Simulation summary

non-crystalline SiO$_2$ with 4.1 surface OH groups per square nanometer, reaction [C4H9O3P]H* + Hf(NEtMe)4 → [C4H9O3P]Hf(NEtMe)3* + HNEtMe (Hf(NEtMe)4 = tetrakis(ethylmethylamido)hafnium) at a full inhibitor layer of butylphosphonic acid (bound by BuPO3H2 + OH* → PC4H10O3* + H2O; 3.4 per nm²), surface cell area 1.45 nm², p = 10 Pa by transition-state theory on optB88-vdW//r²SCAN+rVV10 (remark: not checked against measurements; a chelated product may be lower; from a constrained structure, not a true saddle; one patch of a glass that a learned potential made; the slab has a lower form; the top may be a constrained point on the way into the layer; with estimated vibrations) -> log10 of the backward rate constant (s⁻¹) at 250 °C -3.3
W(110) (clean surface), reaction C6H18NSi2* + H2O → SiMe3(NHSiMe3) + OH* at a full inhibitor layer of hexamethyldisilazane (bound by SiMe3(NHSiMe3) → Si2C6H18N* + ½ H2; 2.0 per nm²), surface cell area 1.48 nm², p = 10 Pa by transition-state theory on r²SCAN+rVV10 (remark: this method missed its lab check on layers' densities and losses; a higher saddle may lie on the way; some of the layer's molecules broke further as it was packed) -> log10 of the backward rate constant (s⁻¹) at 250 °C 2.1, log10 of the reactive sticking coefficient at 250 °C -4.9
non-crystalline Al$_2$O$_3$ with 7.2 surface OH groups per square nanometer, reaction [C2H3O2]* + Hf(NMe2)4 → NMe2* + [C2H3O2]Hf(NMe2)3* (Hf(NMe2)4 = tetrakis(dimethylamido)hafnium) at a full inhibitor layer of acetic acid (bound by AcOH + OH* → C2H3O2* + H2O; 5.4 per nm²), less one molecule per cell,, surface cell area 1.11 nm², p = 10 Pa by transition-state theory on r²SCAN+rVV10 (remark: not checked against measurements; in the adsorbed product the ligand only bridges to the surface; one patch of a glass that a learned potential made; the reference layer relaxed to a lower form; the slab has a lower form; with estimated vibrations) -> log10 of the backward rate constant (s⁻¹) at 250 °C -0.5
bare C54-TiSi2(001), reaction Hf(NEtMe)4 → C12H31HfN4* + H* (by C-H scission, with further changes of bonds; Hf(NEtMe)4 = tetrakis(ethylmethylamido)hafnium), 1.57 nm² cell, gas at 10 Pa by transition-state theory on optB88-vdW//r²SCAN+rVV10 (remark: r2SCAN+rVV10 missed its lab check on sticking probabilities; other bonds change too; the slab has a lower form) -> log10 of the backward rate constant (s⁻¹) at 250 °C 9.6, log10 of the reactive sticking coefficient at 250 °C 0.0
β-Si$_3$N$_4$(0001) with 6.0 OH/nm² and 6.0 NH/nm², reaction O-H* + Hf(NO3)4 → O-Hf(NO3)3* + HNO3, surface cell area 1.50 nm², p = 10 Pa by transition-state theory on ωB97M-V//r²SCAN+rVV10 (remark: r2SCAN+rVV10 missed its lab check on sticking probabilities; the slab has a lower form) -> log10 of the backward rate constant (s⁻¹) at 250 °C 12.6, log10 of the reactive sticking coefficient at 250 °C -0.5
amorphous HfO2 with 6.7 OH per nm², reaction O-H* + Ru(EtCp)2 → O-Ru(EtCp)* + EtCpH (Ru(EtCp)2 = bis(ethylcyclopentadienyl)ruthenium), 1.19 nm² cell, gas at 10 Pa by transition-state theory on rev-vdW-DF2//r²SCAN+rVV10 (remark: this method missed its lab check on sticking probabilities; one patch of a glass that a learned potential made) -> log10 of the backward rate constant (s⁻¹) at 250 °C 6.5, log10 of the reactive sticking coefficient at 250 °C -14.3
bare TiN(100), reaction InCp → In* + C5H5* (InCp = (cyclopentadienyl)indium), 1.16 nm² cell, gas at 10 Pa by transition-state theory on r²SCAN+rVV10 (remark: this method missed its lab check on sticking probabilities; a lower path may exist) -> log10 of the backward rate constant (s⁻¹) at 250 °C 4.0
Ru(0001) (clean surface), reaction Ru(tmm)(CO)3 → Ru(tmm)(CO)2* + CO* (Ru(tmm)(CO)3 = tricarbonyl(trimethylenemethane)ruthenium) at a full inhibitor layer of trichloro(propyl)silane (bound by Si(nPr)Cl3 → SiC3H7Cl* + 2 Cl*; 1.3 per nm²), surface cell area 1.57 nm², p = 10 Pa by transition-state theory on optB88-vdW//r²SCAN+rVV10 (remark: not checked against measurements; a higher saddle may lie on the way; the inhibitors move aside, over an unknown barrier; with estimated vibrations) -> log10 of the backward rate constant (s⁻¹) at 250 °C 9.5, log10 of the reactive sticking coefficient at 250 °C 0.0
bare Mo(110), reaction Mo(CO)6 → Mo(CO)5* + CO*, 1.12 nm² cell, gas at 10 Pa by transition-state theory on optB88-vdW//r²SCAN+rVV10 (remark: r2SCAN+rVV10 missed its lab check on sticking probabilities; a higher saddle may lie on the way) -> log10 of the backward rate constant (s⁻¹) at 250 °C 5.0, log10 of the reactive sticking coefficient at 250 °C 0.0
W native oxide, modeled as a-WO$_3$ with 4.1 OH/nm², reaction MoF6 → MoF5* + F*, surface cell area 1.46 nm², p = 10 Pa by transition-state theory on r²SCAN+rVV10 (remark: this method missed its lab check on sticking probabilities; from a constrained structure, not a true saddle; one patch of a glass that a learned potential made; with estimated vibrations) -> log10 of the backward rate constant (s⁻¹) at 250 °C 10.9, log₁₀ of the forward reaction rate per surface site (s⁻¹) at 250 °C, back reaction ignored 4.2
non-crystalline Ta$_2$O$_5$ with 4.7 surface OH groups per square nanometer, reaction O-H* + Ru(C6H6)(chd) → O-Ru(C6H6)(chd·H)* (Ru(C6H6)(chd) = (benzene)(1,3-cyclohexadiene)ruthenium), surface cell area 1.27 nm², p = 10 Pa by transition-state theory on ωB97M-V//r²SCAN+rVV10 (remark: r2SCAN+rVV10 missed its lab check on sticking probabilities; a lower path may exist; one patch of a glass that a learned potential made; the path runs on past a lower product; the slab has a lower form) -> log10 of the backward rate constant (s⁻¹) at 250 °C 12.0
Cu(111) (clean surface), reaction HfCpCl3 → HfCl3* + C5H5* (HfCpCl3 = trichloro(cyclopentadienyl)hafnium) at a full inhibitor layer of acetylacetone (enol) (bound by Hacac → C5H7O2* + ½ H2; 2.7 per nm²), surface cell area 1.48 nm², p = 10 Pa by transition-state theory on r²SCAN+rVV10 (remark: not checked against measurements; from a constrained structure, not a true saddle; includes a rearrangement of the surface; the inhibitors move aside, over an unknown barrier; with estimated vibrations) -> log10 of the backward rate constant (s⁻¹) at 250 °C -1.3